lithium tantalate [Pnma, orthorhombic] was studied in DFT (r2SCAN), where its D_calc equals 7.73 g/cm³, its ΔE vs. competing phases equals 111 meV/atom and its E_coh equals 6.45 eV atom⁻¹. As measured, LiTaO3 (3m, R3c) has a density of 7.45 g/cm³ (single crystal).
CsCr2F6 [Imma, orthorhombic] was studied in r2SCAN+rVV10, where its D_calc equals 4.13 g/cm³, its ΔE vs. competing phases equals 10 meV/atom, its E_coh equals 4.57 eV atom⁻¹ and its electronic density of states at the Fermi level N(E_F) equals 0.32 per eV per atom.
Se3Br2 [C2/m] was studied in r2SCAN+D4, where its D_calc equals 3.76 g/cm³ and its ΔE vs. competing phases equals 108 meV/atom.
LiAlVO3 [C2, monoclinic] was studied in DFT (r2SCAN), where its D_calc equals 4.31 g/cm³, its ΔE vs. competing phases equals 49 meV/atom and its E_coh equals 5.75 eV atom⁻¹.
Within r2SCAN+rVV10, CsC6(N3) [Cmcm] is found to have a D_calc of 2.87 g/cm³, a ΔE vs. competing phases of 104 meV/atom, an E_coh of 6.21 eV atom⁻¹ and an electronic density of states at the Fermi level N(E_F) of 0.00 per eV per atom.
Within DFT (r2SCAN), ReNiIr [P21/m] is found to have a D_calc of 18.50 g/cm³, a ΔE vs. competing phases of 50 meV/atom, an E_coh of 6.60 eV atom⁻¹ and an electronic density of states at the Fermi level N(E_F) of 0.70 per eV per atom.
Within DFT (r2SCAN), rutile-type palladium(II) fluoride [P4_2/mnm, tetragonal] is found to have a D_calc of 5.69 g/cm³ and an E_coh of 3.36 eV atom⁻¹. In experiments on PdF2 (P42/mnm), the density is 5.76 g/cm³ (tetragonal, 298 K). In experiments on PdF2 (phase not stated), the cohesive energy is 3.46 eV per atom (heats of formation).
Within PBE+U, Cu2CoO3 [Pmmn, orthorhombic] is found to have a D_calc of 6.04 g/cm³.
Within DFT-PBE, La3Co2Sn7 [Cmmm, orthorhombic] is found to have a D_calc of 7.56 g/cm³, a ΔE vs. competing phases of -24 meV/atom, an E_coh of 4.31 eV atom⁻¹ and an electronic density of states at the Fermi level N(E_F) of 0.71 per eV per atom.
CuIn2PN4 [I-4, tetragonal] was studied in DFT (r2SCAN), where its D_calc equals 6.41 g/cm³, its E_coh equals 4.07 eV atom⁻¹ and its electronic density of states at the Fermi level N(E_F) equals 0.022 per eV per atom.
Within r2SCAN+rVV10, CdIn4Sb4Se [R3m, rhombohedral] is found to have a D_calc of 5.64 g/cm³, a ΔE vs. competing phases of 18 meV/atom and an E_coh of 2.87 eV atom⁻¹.
chromium arsenide [F-43m, cubic] was studied in DFT (r2SCAN), where its D_calc equals 4.69 g/cm³, its ΔE vs. competing phases equals 399 meV/atom, its E_coh equals 3.18 eV atom⁻¹ and its electronic density of states at the Fermi level N(E_F) equals 0.38 per eV per atom. When CrAs (B31 (MnP type), Pnma) is measured, the density is 6.81 g/cm³.
barium pentafluoroaluminate [P2_1/m, monoclinic] was studied in DFT (r2SCAN), where its D_calc equals 4.40 g/cm³ and its E_coh equals 5.47 eV atom⁻¹. Measurements on BaAlF5 (α, orthorhombic, P212121) find a density of 4.53 g/cm³ (powder).
Within DFT (r2SCAN), Y3Mn2N5 [Immm, orthorhombic] is found to have a D_calc of 5.94 g/cm³, a ΔE vs. competing phases of 61 meV/atom, an E_coh of 5.63 eV atom⁻¹ and an electronic density of states at the Fermi level N(E_F) of 0.04 per eV per atom.
nickel sesquioxide [R-3, rhombohedral] was studied in r2SCAN+rVV10, where its D_calc equals 6.19 g/cm³, its ΔE vs. competing phases equals -35 meV/atom and its E_coh equals 4.81 eV atom⁻¹. Experimentally, Ni2O3 (phase not stated) has a density of 4.83 g/cm³.
Within DFT-PBE, CuPt-ordered GaSb0.5As0.5 [R3m, rhombohedral] is found to have a D_calc of 5.19 g/cm³, a ΔE vs. competing phases of 34 meV/atom, an E_coh of 2.95 eV atom⁻¹ and an electronic density of states at the Fermi level N(E_F) of 0.026 per eV per atom.
Within DFT (r2SCAN), iron diselenide [Cmce, orthorhombic] is found to have a D_calc of 4.10 g/cm³ and an E_coh of 3.47 eV atom⁻¹. Experimentally, FeSe2 (ferroselite, Pnnm) has a density of 7.2 g/cm³ (directly measured, natural mineral).
Within DFT (r2SCAN), LaZnSn [P63/mmc] is found to have a D_calc of 6.77 g/cm³, a ΔE vs. competing phases of 45 meV/atom, an E_coh of 3.61 eV atom⁻¹ and an electronic density of states at the Fermi level N(E_F) of 0.65 per eV per atom.
Within r2SCAN+U, LaCrSbO6 [C2/c, monoclinic] is found to have a D_calc of 5.65 g/cm³ and a ΔE vs. competing phases of 23 meV/atom.
zircon-type neodymium chromate(V) was studied in r2SCAN+U, where its D_calc equals 5.02 g/cm³ and its ΔE vs. competing phases equals -4 meV/atom.
V2ReOs2Al [P-3m1, trigonal] was studied in DFT (r2SCAN), where its D_calc equals 14.16 g/cm³, its ΔE vs. competing phases equals 8 meV/atom, its E_coh equals 6.64 eV atom⁻¹ and its electronic density of states at the Fermi level N(E_F) equals 0.29 per eV per atom.
Within r2SCAN+U, NiCrO3 [R-3] is found to have a D_calc of 5.53 g/cm³ and an electronic density of states at the Fermi level N(E_F) of 0.40 per eV per atom.
Within hybrid DFT (HSE06), YPt2In [P6_3/mmc, hexagonal] is found to have a D_calc of 12.22 g/cm³ and a ΔE vs. competing phases of -34 meV/atom.
KMnRuBr6 [P312, trigonal] was studied in r2SCAN+U+rVV10, where its D_calc equals 4.06 g/cm³ and its ΔE vs. competing phases equals 52 meV/atom.